Computed values

CoCuIn3 [P3m1], +2% biaxial strain in the (11-20) plane, other dimensions held by DFT-PBE -> density of states within about 0.2 eV of the Fermi level 0.428 states/eV per atom, energy relative to the unstrained cell 8.380 meV/atom, mean in-plane stress, positive in tension 3.534 GPa
La$_{2}$Ag$_{5}$Al [No. 166] by PW91 -> density of states within about 0.2 eV of the Fermi level 0.561 states/eV per atom
rutile WO$_{2}$, ε$_{biax}$ = +1.6% in the (001) plane, all other strains zero by DFT-PBEsol -> density of states within about 0.2 eV of the Fermi level 0.289 states/eV per atom, energy relative to the unstrained cell 12.99 meV/atom, mean in-plane stress, positive in tension 11.84 GPa
Ni$_{4}$GeSi$_{3}$ [No. 6], ε$_{biax}$ = +3% in the (001) plane, all other strains zero by DFT-PBEsol -> density of states within about 0.2 eV of the Fermi level 0.286 states/eV per atom
Ta2Cr2CN3 [C2/m] by DFT-r2SCAN -> density of states within about 0.2 eV of the Fermi level 0.363 states/eV per atom
TiVS$_{4}$ [No. 164] by DFT (LDA) -> density of states within about 0.2 eV of the Fermi level 0.591 states/eV per atom, largest spin moment on one atom 0.000 μB
HfTaGe$_{2}$ [No. 123] by WC -> density of states within about 0.2 eV of the Fermi level 0.501 states/eV per atom, mean Fermi velocity 5.028 10⁵ m/s
WAs [No. 109] by SCAN -> density of states within about 0.2 eV of the Fermi level 0.586 states/eV per atom, mean Fermi velocity 4.285 10⁵ m/s
Au$_{8}$S [No. 71] by rev-vdW-DF2 -> density of states within about 0.2 eV of the Fermi level 0.336 states/eV per atom
Hf2Te3S3, sheet by DFT-PBE -> density of states within about 0.2 eV of the Fermi level 0.189 states/eV per atom
TaMnH [No. 38] by DFT-PBEsol -> density of states within about 0.2 eV of the Fermi level 0.485 states/eV per atom, mean Fermi velocity 4.846 10⁵ m/s, spin polarisation near the Fermi level 17.41 %, largest spin moment on one atom 1.546 μB
Al$_{4}$Se$_{3}$Te$_{3}$ [No. 10] by r2SCAN+rVV10 -> density of states within about 0.2 eV of the Fermi level 0.108 states/eV per atom
anti-CdI2-type CTa$_{2}$ by PW91 -> density of states within about 0.2 eV of the Fermi level 0.232 states/eV per atom, mean Fermi velocity 4.508 10⁵ m/s
Fe$_{2}$MnPt$_{3}$Ni$_{2}$ [No. 65] by DFT-r2SCAN -> density of states within about 0.2 eV of the Fermi level 0.617 states/eV per atom, spin polarisation near the Fermi level -54.25 %, largest spin moment on one atom 3.746 μB
Fe$_{2}$CoNiB$_{4}$ [No. 6] by DFT-PBEsol -> density of states within about 0.2 eV of the Fermi level 0.525 states/eV per atom, spin polarisation near the Fermi level -59.74 %, largest spin moment on one atom 0.709 μB
hcp Ru, ε$_{biax}$ = +2.25% in the (0001) plane, all other strains zero by WC -> density of states within about 0.2 eV of the Fermi level 0.833 states/eV per atom, mean Fermi velocity 6.478 10⁵ m/s